Calculated properties

We ran r²SCAN+rVV10 on hexagonal LaTaO₂F₄ (P6₃/m, no. 176) and found that its formation energy is -3.87 eV atom⁻¹.
We ran DFT (r2SCAN) on tetragonal BaNi₂Ge₂ (I4/mmm, no. 139) and found that its energy relative to competing phases is 32 meV per atom.
We ran hybrid DFT (HSE06) on V_O3 (threefold site) adjacent to Sc in ZrO₂ with Δμ(O) = −3.5 eV and found that its first-electron trap depth is 1.33 eV, its vertical trap depth of the first electron is 2.34 eV, its effective correlation energy U is 0.580 eV and its binding energy E_b is 0.820 eV.
We ran DFT (r2SCAN) on tetragonal LaZrAs (I4/mmm, no. 139) (remark: the magnetic order is undecided) and found that its largest local moment is 0.22 μB, its saturation magnetic polarisation J_s is 0.00 T, its absolute DOS spin polarization at E_F is 0.0 % and its energy of the lowest non-ferromagnetic order relative to the ferromagnetic state is -3 meV per magnetic atom.
When LiMgN (Fddd) is calculated with r²SCAN+rVV10, the formation energy is -0.75 eV atom⁻¹.
We ran hybrid DFT (HSE06) on tetragonal Be₃Te₂I₂ (P4̄m2, no. 115) and found that its calculated band gap is 3.13 eV.
We ran DFT (r2SCAN) on tetragonal PaSiSe (P4/nmm, no. 129) (remark: the magnetic order is undecided) and found that its total magnetic moment per atom is 0.00 μB/atom.
We ran DFT (r2SCAN) on rocksalt ZrN(100) and found that its H₂ dissociation barrier starting from the gas-phase molecule at the r2SCAN level is 0.43 eV, its E_a(H₂* dissociation, r2SCAN) is 0.57 eV, its r2SCAN TS energy for H₂ dissociation relative to the gas-phase molecule and clean surface is 0.43 eV and its r²SCAN adsorption energy E_ads of molecularly adsorbed H₂ is -0.15 eV.
When tetragonal ErTaOs₂ (P4/mmm, no. 123) is calculated with DFT-PBEsol, the mass per unit volume is 17.69 g/cc and the total density of states (TDOS) at E_F is 0.19 per eV per atom.
When orthorhombic Cs₅GdO₄ (Cmc2₁, no. 36) is calculated with DFT (r2SCAN), the mass per unit volume is 4.97 g/cc, the energy relative to competing phases is 57 meV per atom and the cohesive energy is 3.62 eV atom⁻¹.
We ran DD-r²SCANH on TiP2O7 (Pa-3) and found that its difference between the lowest direct and fundamental band gaps (E_dir − E_g) in DD-r2SCANH is 0.05 eV.
We ran DFT (r2SCAN) on cubic Li₂PdSb(111) (Fm3̄m, no. 225) and found that its vacuum work function is 3.83 eV.
We ran r²SCAN+rVV10 on zincblende BeS (F4̄3m, no. 216) and found that its mass per unit volume is 2.38 g/cc, its energy relative to competing phases is -1237 meV per atom and its cohesive energy is 4.72 eV atom⁻¹. In the lab, BeS (F-43m) shows a density of 2.36 g/cm³ (cubic, 298 K) and a cohesive energy of 200.8 kcal/mol (zincblende).
We ran HSE (33% exact exchange) defect energies in mass action on SnS grown at 700 °C (anion share 1) with Li at a doping level of 10^20.22 cm⁻³ and found that its log10 p (cm^-3) is 20.23 and its decimal logarithm of the compensation charge density in cm⁻³ is 17.27.
When 8 µm of 2H-GaN, doped to 3e16 cm⁻³ is calculated with VASP (PBE), the V_(BR) is 428 V, the base-10 logarithm of the tunnel current density at breakdown is -0.797 A/cm² and the E_th,h is 3.05 eV.
We ran the Bethe-Salpeter equation (on r²SCAN's bands) on alpha-ThCl₄ (gap: HSE06) and found that its BSE binding energy of the lowest singlet exciton is 1.006 eV, its first bright exciton energy above S_1 is 92 meV and its E(S_1) − E(T_1) is 59.4 meV.
We ran DFT (r2SCAN) on tetragonal TmPaO₄ (P4/mmm, no. 123) and found that its volume per atom is 12.5 A^3/atom.
We ran r²SCAN+rVV10 on hexagonal MoN₂ (P6̄m2, no. 187) and found that its mass per unit volume is 7.30 g/cc and its cohesive energy is 5.68 eV atom⁻¹.
We ran DFT (r2SCAN) on ThCu2Si2 (I4/mmm) and found that its volume per atom is 16.5 A^3/atom.
We ran Quantum ESPRESSO (PBE, charged gate) on 1% tensile-strained H–Si₁Ge₁–CN with a sheet hole concentration of 2.45×10¹³ cm⁻² and found that its Stark contribution to the band-gap shift is -50 meV.
We ran DFT (r2SCAN) on tetragonal ThRh₂B₂C(112) (I4/mmm, no. 139) and found that its vacuum work function is 3.99 eV.
When a thallium atom occupying a lead lattice site in trigonal PbThI₆ (P3̄1c, no. 163) is calculated with the study of a defect (r²SCAN+rVV10, against HSE06's band edges, with one trapped carrier's self-interaction removed), the E_f(defect) at E_F = (E_V + E_C)/2 for the most favorable chemical potentials is 0.69 eV, the energy of the luminescence band maximum is 1.76 eV and the classical energy barrier to non-radiative capture at the defect is 1.87 eV.
We ran RPBE on tetragonal HfSiAs(001) (P4/nmm, no. 129) and found that its E_a(H₂O(g) dissociative adsorption, RPBE) is 0.96 eV, its E_TS for H₂O dissociation in RPBE is 0.96 eV and its RPBE dissociative adsorption energy of H₂O (adjacent fragments) is 0.58 eV.
When orthorhombic YPtSi (Pnma, no. 62) is calculated with DFT (r2SCAN), the total magnetic moment per atom is 0.00 μB/atom.